Calculated properties

Task: estimate the BEEF-vdW result for FeAlO4 (I4_1md) (remark: not the ground state).
Answer: largest on-site spin moment 2.059 Bohr magnetons

Q: What does PBEsol+SOC give for Fe at the Sn position (FeSn) in CsRbSnI6 (F-43m) (1 of 4 replaced)?
A: The largest on-site spin moment is 3.361 Bohr magnetons and the largest orbital moment magnitude on any atom is 0.142 Bohr magnetons.

Q: What does r2SCAN+rVV10 give for Y2MnSe4 (I4_1/amd)?
A: The largest on-site spin moment is 4.478 Bohr magnetons.

Task: estimate the HISS result for the (010) sigma-dinickel diphosphate surface (P2_1/c) (d_slab = 9.8 Å) (remark: not the ground state).
Answer: largest on-site spin moment 1.801 Bohr magnetons

Task: estimate the HSEsol result for Cu4NiSi2S7 (P1).
Answer: largest on-site spin moment 1.427 Bohr magnetons

Task: estimate the HISS result for the (11-20) ilmenite nickel titanium trioxide surface (d_slab = 7.5 Å) (remark: not the ground state).
Answer: largest on-site spin moment 1.771 Bohr magnetons

Task: estimate the DFT (LDA) result for an atomically thin sheet of Mn2SnS6 (C2/m) (2-layer-thick film).
Answer: largest on-site spin moment 2.826 Bohr magnetons

Task: estimate the PBEsol+U result for the (100) VAlO3 surface (P2_1/m) (d_slab = 14.7 Å) (remark: not the ground state).
Answer: largest on-site spin moment 1.968 Bohr magnetons

Task: estimate the r2SCAN+D4 result for MgCu2P2O8 (P1).
Answer: largest on-site spin moment 0.724 Bohr magnetons

Q: What does HISS give for the (110) Sc2CrF8 surface (C2/m) (d_slab = 5.1 Å)?
A: The largest on-site spin moment is 3.334 Bohr magnetons.

Q: What does hybrid DFT (HSE06) give for CrAsSe (P2_13)?
A: The largest on-site spin moment is 3.097 Bohr magnetons.

Q: What does hybrid DFT (HSE06) give for the (100) BaVNiAs2 surface (I-4m2) (d_slab = 7.9 Å)?
A: The largest on-site spin moment is 1.970 Bohr magnetons.

Q: What does DFT-PBEsol give for the (010) surface of LaCrS3 (Pnma) (7.5 Å film)?
A: The largest on-site spin moment is 2.665 Bohr magnetons.

Q: What does optB86b-vdW give for Bi at the Te position (BiTe) in Sr2OTe (P4/nmm) (1 of 8 replaced) (remark: doubtful: differences from other cells or methods may come from unequal k-meshes, smearings or other settings)?
A: The largest on-site spin moment is 0.412 Bohr magnetons.

Task: estimate the DFT (r2SCAN) result for Ru at the Sn position (RuSn) in LiNbO3-type zinc tin trioxide (R3c) (1 of 8 replaced) (remark: doubtful: two programs disagree under PBEsol).
Answer: largest on-site spin moment 1.294 Bohr magnetons

Q: What does TM give for La3MoO6 (R-3) (remark: not the ground state)?
A: The largest on-site spin moment is 2.370 Bohr magnetons.

Q: What does DFT-PBEsol give for the (010) VInF3 surface (C2/m) (d_slab = 8.0 Å)?
A: The largest on-site spin moment is 1.912 Bohr magnetons.

Task: estimate the DFT (LDA) result for neptunium(II) oxide (Fm-3m).
Answer: largest on-site spin moment 2.900 Bohr magnetons

Q: What does HLE17 give for CaNi2P2O8 (R-3)?
A: The largest on-site spin moment is 1.628 Bohr magnetons.

Task: estimate the DFT (r2SCAN) result for Mg11CrSi12O36 (Imm2).
Answer: largest on-site spin moment 3.307 Bohr magnetons

Task: estimate the DFT (r2SCAN) result for the (010) Mn2TiS4 surface (C2/m) (d_slab = 4.9 Å).
Answer: largest on-site spin moment 4.302 Bohr magnetons

Task: estimate the hybrid DFT (HSE06) result for Ca2MnBiO6 (C2/m).
Answer: largest on-site spin moment 3.167 Bohr magnetons

Q: What does DFT (LDA) give for NaMnCl3 (R-3)?
A: The largest on-site spin moment is 4.368 Bohr magnetons, the magnetocrystalline anisotropy energy (positive for an easy axis) is 0.005 meV/atom, the magnetocrystalline anisotropy energy density (positive for an easy axis) is 0.041 MJ/m³ and the orbital moment m_orb of the most strongly magnetic element is 0.004 Bohr magnetons.

Q: What does hybrid DFT (HSE06) give for Co4NiAg3 (Cmmm)?
A: The largest on-site spin moment is 2.228 Bohr magnetons.

Q: What does r2SCAN+rVV10 give for Nb6Mn3O11 (P-3m1) (remark: not the ground state)?
A: The largest on-site spin moment is 4.349 Bohr magnetons.

Task: estimate the r2SCAN+rVV10 result for MgZn2CoF8 (P-1).
Answer: largest on-site spin moment 2.767 Bohr magnetons

Q: What does DFT-PBEsol give for S substituting for Sb (7-fold site) in Ba5Sb4 (P21/c) (1 in 16) (remark: doubtful: differences from other cells or methods may come from unequal k-meshes, smearings or other settings)?
A: The largest on-site spin moment is 0.057 Bohr magnetons.

Q: What does DFT-PBEsol give for the (010) Ca2NiWO6 surface (P2_1/c) (d_slab = 11.0 Å)?
A: The largest on-site spin moment is 1.535 Bohr magnetons.

Task: estimate the PBEsol+U result for neutral Cl on the Cu site (ClCu) in bandylite (H4CuBO4Cl) (44 atoms per supercell).
Answer: largest on-site spin moment 0.736 Bohr magnetons

Task: estimate the PBEsol+SOC result for an atomically thin sheet of LiCrBr4 (P2/m) (thickness 1 layer).
Answer: largest on-site spin moment 2.923 Bohr magnetons and largest orbital moment magnitude on any atom 0.031 Bohr magnetons

Q: What does HISS give for the (110) Fe4ZnGa surface (C2/m) (d_slab = 3.5 Å) (remark: doubtful: the result may have an error that comes from the set-up or the analysis)?
A: The largest on-site spin moment is 3.064 Bohr magnetons.

Task: estimate the vdW-DF-cx result for Li2MgRuO4 (P2/m).
Answer: largest on-site spin moment 1.381 Bohr magnetons